First-principles data

reaction AlH(NH2)2(g) + e⁻ → AlH(NH2)(g) + NH2⁻(g) / PBE0-D3(BJ)//ωB97X-D3(BJ) (remark: not checked against measurements) / thermochemical threshold energy at 0 K: 3.85 eV
beta-trisilicon tetranitride (P63/m), Fe_Si, total magnetic moment 5 μB for q = -1 and 4 μB for q = -2 / HISS (remark: such values missed their lab check) / relaxation energy (charge -1, from the geometry of charge -2): 0.68 eV / Huang Rhys factor (charge -1, from the geometry of charge -2): 7.0 / effective phonon energy (charge -1, along the -1/-2 configuration coordinate): 87 meV / relaxation energy (charge -2, from the geometry of charge -1): 0.66 eV / Huang Rhys factor (charge -2, from the geometry of charge -1): 7.0 / effective phonon energy (charge -2, along the -1/-2 configuration coordinate): 83 meV
Si(100)-(2×1), with one F on each dimer atom, etch step (*Si)2(*SiF)SiF + CF2(g) → (*Si)2SiF-CF2-*SiF (CF2 inserting into the Si-Si dimer bond), 1.18 nm² cell / r²SCAN+rVV10 / change in the cell's outward dipole (at the transition state, from the surface before the step): 0.35 e Å / Hirshfeld charge of the reacting C atom (at the transition state): 0.20 e / change in the cell's outward dipole (with the products adsorbed, from the surface before the step): -0.09 e Å
hydroxylated monoclinic HfO2(-111), with 2.3 terminal OH and 2.3 bridging OH per nm², reaction O-H* + AlMe2(OiPr) → O-AlMe(OiPr)* + CH4 (first ligand exchange), calculated in a cell of 1.31 square nanometers / transition-state theory on HSE06-D3(BJ)//r²SCAN+rVV10 (remark: r2SCAN+rVV10 missed its lab check on barriers) / log10 of the rate constant of crossing the barrier in s⁻¹ (from the adsorbed state, 100 °C): 5.3 / log10 of the rate constant of crossing the barrier in s⁻¹ (from the adsorbed state, 200 °C): 6.9 / log10 of the rate constant of crossing the barrier in s⁻¹ (from the adsorbed state, 300 °C): 8.0 / log10 of the rate constant of crossing the barrier in s⁻¹ (from the adsorbed state, 400 °C): 8.8
silicon dangling bond with two O back-bonds and one Si back-bond near the SiO2/Si(110) interface, 1.4 Å into the amorphous SiO2 from interface 1, total charge -1, reaction: Si-H + H in a bond of the channel → bare Si + H2 / r²SCAN + transition-state theory with a kT/h prefactor (remark: one path at one site in one model; the bonds that change differ from those named; the products have a lower arrangement; the same calculation in HSE06 missed its lab check) / log10 of the zero-point-corrected reverse rate per second (at 125 °C): 7.6 / log10 of the zero-point-corrected reverse rate per second (at 400 °C): 10.0
reaction B(OH)2(g) + e⁻ → B(OH)(g) + OH⁻(g) / CCSD(T)//ωB97X-D3(BJ) (remark: not checked against measurements) / thermochemical threshold energy at 0 K: 2.31 eV
amorphous multicomponent oxide with In, Ga and Zn cations in a mole ratio of 1:2:1, O atom (bonded to 2 In and 1 Ga; 3.89 Å from the defect) at interstitial H (charge -1; as a hydroxyl; nearest metals Zn at 2.3 Å, Zn at 2.4 Å, Ga at 2.5 Å, In at 2.7 Å and In at 3.0 Å) / HSE06 on r²SCAN geometries (remark: such values missed their lab check; a learned potential made the glass; metals trap two of the electrons, and in HSE06 such forms are almost never as stable as charge +1) / quadrupole coupling C_Q of ¹⁷O: 4.08 MHz
Ti substituting for Al at the Σ3 (111)[1-10] symmetric tilt grain boundary in CsCl-type NiAl, number of solute atoms per unit GB area = 1.76 nm⁻² / LAK + Landauer transport (remark: the same calculation in r2SCAN missed its lab check on pure metals' clean boundaries; may not be converged) / specific resistance added to the clean boundary's: 0.111 fΩ m² / specific resistance: 0.829 fΩ m² / mean electron reflection probability: 47.2 % / Landauer conductance per area: 0.5696 ×10¹⁵ S/m²
second transition state in the aqueous cleavage of the Al-O bond of Al(OH)2(H2O)-OAl(OH)2(H2O) (a cluster model of Al2O3) by HO2⁻ (keeping its O-O bond), 3 further explicit waters, etchant at 1 mol/L, a path on which the metal first binds the new group; at this point: 2 H transfers / B3LYP-D4/C-PCM / Al-O distance (bond to the leaving group): 1.725 Å / magnitude of the imaginary frequency: 528 cm-1
α-quartz silicon(IV) oxide, (N_O–H_i) defect complex, charge 0, C1 symmetry, local vibrational mode: the 2nd highest of 3, a bend or wag of H across its bond to N / HSE06 at r²SCAN's lattice (remark: may lie within the host's longitudinal optical band) / harmonic wavenumber: 1265 cm-1
(0001) surface of AlN, three quarters of its topmost aluminum atoms capped by NH2 and the remainder by NH3, after exchanging 3.0 NH2 per square nanometer for bromine, simulation cell with a 1.00 nm² cross-section parallel to the surface / r²SCAN+rVV10 (remark: a rebuilt layer, which a real surface needn't reach; the polar slab has an unscreened field) / mean Bader charge before the modification (surface Al bonded to 1 Br of the added atoms): 2.50 e / mean Bader charge after the modification (surface Al bonded to 1 Br of the added atoms): 2.47 e / mean length of the intact back bonds to N before the modification (surface Al bonded to 1 Br of the added atoms): 1.884 Å / mean length of the intact back bonds to N after the modification (surface Al bonded to 1 Br of the added atoms): 1.874 Å
the reaction Al(N(CH3)2)(Cp)* → Al(N(CH3)2)* + (Cp)* on Al-terminated RuAl(100) / RPBE//rev-vdW-DF2 / activation barrier from the adsorbed reactant: 0.54 eV
gas-phase reaction CH2 → CH + H / ωB97M-V//PBE0-D3(BJ) / bond dissociation enthalpy at 298 K: 421.7 kJ/mol / Gibbs energy of reaction at 298 K and 1 bar: 391 kJ/mol / Gibbs energy of reaction at 500 K and 1 bar: 370 kJ/mol / Gibbs energy of reaction at 700 K and 1 bar: 347 kJ/mol
gaseous HfF4(C2H4), name: (ethylene)tetrafluorohafnium / ωB97M-V//ωB97X-D3(BJ) / change in the cation's energy on relaxing from the neutral's geometry (the cation is in loosely held pieces): -1.46 eV
cassiterite (tin(IV) oxide), Fe_i / DD-RSH-CAM (remark: a lower state may be missing; this method missed its lab check on levels) / zero phonon line (hole capture at charge +2): 2.84 eV / relaxation energy (hole capture at charge +2): 1.18 eV / mean phonon energy (hole capture at charge +2): 66 meV / lower bound on the Huang Rhys factor (hole capture at charge +2): 17.9 / classical barrier to nonradiative capture (hole capture at charge +2): 0.58 eV / emission peak if radiative (hole capture at charge +2): 1.66 eV
zinc-blende indium monophosphide, diffusion of In-site Ti via In vacancies, path: the lowest for long-range travel, charge -2 / DFT-PBEsol (remark: the same calculation in r2SCAN missed its lab check) / lowest principal value of the saddle's elastic dipole less the ground state's orientation average (positive if it expands the crystal): -1.1 eV / middle principal value of the saddle's elastic dipole less the ground state's orientation average (positive if it expands the crystal): 0.7 eV / highest principal value of the saddle's elastic dipole less the ground state's orientation average (positive if it expands the crystal): 4.2 eV
orthorhombic LuCoGe2 (Cmcm), r²SCAN meta-GGA geometry, axes labelled b, c, a from longest to shortest / LAK + Boltzmann transport with a constant mean free path (remark: the same calculation in r2SCAN missed its lab check; so anisotropic that a polycrystal's value can lie far from the mean) / ordinary weak-field Hall coefficient at 295 K (negative if electron-like) (field along a): 2.75 ×10⁻¹⁰ m³/C / ordinary weak-field Hall coefficient at 295 K (negative if electron-like) (field along b): 0.320 ×10⁻¹⁰ m³/C / ordinary weak-field Hall coefficient at 295 K (negative if electron-like) (field along c): 1.82 ×10⁻¹⁰ m³/C / ordinary weak-field Hall coefficient at 295 K (negative if electron-like) (averaged over directions): 1.63 ×10⁻¹⁰ m³/C
H2O(ads) on Ir(111) / detailed balance with unit sticking on rev-vdW-DF2 (remark: this method missed its lab check on binding energies) / log10 of the desorption rate constant in s⁻¹ (200 °C): 10.0 / log10 of the desorption rate constant in s⁻¹ (300 °C): 10.8 / log10 of the desorption rate constant in s⁻¹ (400 °C): 11.3
amorphous Ga2O3, O atom (bonded to 3 Ga at 1.87 to 1.94 Å), defect-free, quenched sample 2 / LAK on r²SCAN geometries (remark: such values missed their lab check; a learned potential made the glass) / quadrupole coupling C_Q of ¹⁷O: 5.60 MHz
amorphous In-Zn oxide (In:Zn = 5:1), O atom (bonded to 3 In and 1 Zn; 3.18 Å from the defect) at an O vacancy (charge 0; the missing O was bonded to 4 In; nearest metals In at 1.8 Å, In at 2.0 Å, In at 2.8 Å, In at 2.8 Å and In at 3.7 Å) / DFT-r2SCAN (remark: not checked against measurements; a learned potential made the glass; the structure isn't a minimum in HSE06; it may ionize in a larger cell; includes a lasting rearrangement of the glass; with the core hole its sign may differ) / initial-state O 1s binding-energy shift (relative to its element's mean in the defect-free film): 0.01 eV / initial-state O 1s binding-energy shift (relative to the same atom without the defect): -0.17 eV
adsorbate-free Mo(110), surface Mo atom (bonded to 10 Mo, and to C and O of the adsorbate; 0.1 Å above the adsorbate-free surface's top heavy atom) beside intact adsorbed EtCOOH, surface coverage 0.89 nm⁻² / PBEsol ΔSCF on r²SCAN+rVV10 geometries (remark: its lab check passed, but had no case like this) / core-level Mo 3d5/2 binding energy (from the Fermi level, calibrated to one measured line): 227.77 eV / core-level Mo 3d5/2 binding-energy shift (relative to the substrate's own line): -0.13 eV
Pt/1T-ZrS2 monolayer with one upper-face S monovacancy (one Pt atom, no substrate), as-landed position, atom supplied from below / r²SCAN+rVV10 / Bader charge of Pt: -0.50 e / shortest Pt-S distance: 2.35 Å / shortest Pt-Zr distance: 2.70 Å
gaseous Mo(O)Et, name: ethyloxomolybdenum / r²SCAN-D4//ωB97X-D3(BJ) (remark: the doublet is spin-contaminated, so the true gap may differ much) / electronic energy of the doublet relative to the quartet: 0.42 eV
hexagonal elemental ruthenium (P63/mmc), one phosphorus atom captured by a single vacancy / DFT-r2SCAN (remark: not checked against measurements; the small cell strains the interstitial, raising its energy) / log10 of the vacancies per host atom needed to trap half of the P (100 °C): -80.7 / log10 of the vacancies per host atom needed to trap half of the P (400 °C): -45.5 / log10 of the vacancies per host atom needed to trap half of the P (800 °C): -29.3